Simulation summary

Within r²SCAN, B₂MgO₆Ra₂ in R3̄m is found to have a nearest neighbours (B–O) of 1.39 Å, a nearest neighbours (Mg–O) of 2.15 Å and a nearest neighbours (Ra–O) of 2.79 Å.
Within HSE06, C₃₂H₃₇BrO₅ in P1 is found to have a calculated band gap of 3.82 eV.